Simulation summary

DFT-r2SCAN run on Sn4Ge2Se3Te3 in P2/m, at 4 GPa finished: lattice constant a = 7.261 Å, lattice constant b = 4.189 Å, lattice constant c = 10.33 Å, density = 6.555 g/cm³, mean distance to the nearest neighbour = 2.943 Å
DFT-PBE run on Au3Ag3Sn2 in Amm2, -2.4% isotropic strain within the (001) plane finished: lattice constant a = 4.967 Å, lattice constant b = 5.842 Å, lattice constant c = 10.66 Å, density = 12.37 g/cm³, mean distance to the nearest neighbour = 2.909 Å, shortest distance from Au to its first shell of neighbours = 2.919 Å
DFT-PBE run on Co2PtPd in I4/mmm finished: computed band gap = 0.00 eV
DFT-r2SCAN run on Zr2SeS in Imm2 finished: energy of formation = -1.69 eV per atom
revPBE run on rock-salt magnesium sulfide in Fm-3m finished: bulk modulus = 65 GPa [measured: bulk modulus 78.9 GPa]
DFT (LDA) run on HZO (HfZrO4) in P-4m2, uniaxial strain ε = +1.2% along [001] finished: computed smallest direct gap = 4.290 eV
DFT-PBE run on Ni2MnIn in Fm-3m, -0.8% biaxial strain in the (001) plane finished: density = 8.625 g/cm³, mean distance to the nearest neighbour = 2.619 Å, shortest distance from In to its first shell of neighbours = 2.619 Å, longest distance from In to its first shell of neighbours = 2.619 Å, strain normal to the (001) plane = 1.448 %
DFT (LDA) run on BaAlSiH in P3m1, -0.5% isotropic strain within the (0001) plane finished: hole mass (harmonic mean over directions) = 0.548 m_e, energy relative to the unstrained cell = 0.477 meV/atom, mean in-plane stress, positive in tension = -0.785 GPa
DFT-r2SCAN run on W2GeSiTe8 in Pmmm finished: energy of formation = 0.30 eV per atom
PET-OMat-S (machine-learned potential) run on LiPt7 in Fm-3m, uniaxial strain ε = +0.8% along [110] finished: energy relative to the unstrained cell = 0.549 meV/atom, uniaxial stress, positive in tension = 1.419 GPa
DFT-r2SCAN run on GaSnP2 in R-3m, at 7.5 gigapascals finished: density of states within about 0.2 eV of the Fermi level = 0.214 states/eV per atom, mean Fermi velocity = 11.45 10⁵ m/s
DFT-PBE run on CuIn in R-3m finished: density of states within about 0.2 eV of the Fermi level = 0.374 states/eV per atom, mean Fermi velocity = 11.87 10⁵ m/s, energy relative to the P3m1 structure = -43.58 meV/atom
PBE+D3(BJ) run on TaPtSe2Te2 in Pm finished: density of states within about 0.2 eV of the Fermi level = 0.588 states/eV per atom
SevenNet-l3i5 (machine-learned potential) run on La2NiTiO6 in P4/mmm finished: lowest optical phonon at the zone centre (negative if imaginary) = -102.6 cm⁻¹
PET-OMat-S (machine-learned potential) run on Sb2ScAlO6 in C2/m finished: lowest optical phonon at the zone centre (negative if imaginary) = -306.2 cm⁻¹
DFT-PBEsol run on CdMnSe2 in R-3m, -1.2% biaxial strain in the (0001) plane finished: strain normal to the (0001) plane = 1.234 %
DFT-PBE run on W2MoSi6 in C222, uniaxial strain ε = -0.5% along [001] finished: lattice constant a = 4.619 Å, lattice constant b = 8.009 Å, lattice constant c = 6.599 Å, density = 8.599 g/cm³, mean distance to the nearest neighbour = 2.563 Å, shortest distance from Mo to its first shell of neighbours = 2.573 Å
PET-OMat-S (machine-learned potential) run on Ba2Fe4P3Br3 in Amm2, +3% uniaxial strain along [100], other dimensions held finished: energy relative to the unstrained cell = 4.366 meV/atom, uniaxial stress, positive in tension = 1.833 GPa
DFT-PBE run on Cd5Zn3S7Se in R3m finished: energy of formation = -0.67 eV per atom
DFT-PBEsol run on spinel zinc gallate finished: volume = 10.4 Å³ per atom
DFT-PBEsol run on TaNbC2 in P3m1, using the TaNbN2 cell parameters finished: mean distance to the nearest neighbour = 2.036 Å, mean distance from the C site to its 4 nearest neighbours = 2.047 Å
PBE0@PBE run on CaMgPI in R3m, using the CaMgPBr cell parameters finished: computed smallest direct gap = 3.884 eV
DFT-r2SCAN run on GeSi3O8 in C2, +2.4% biaxial strain in the (001) plane finished: volume = 15.2 Å³ per atom
PET-MAD-S 1.6 (machine-learned potential) run on ScGa5N6 in P3m1 finished: volume = 11.9 Å³ per atom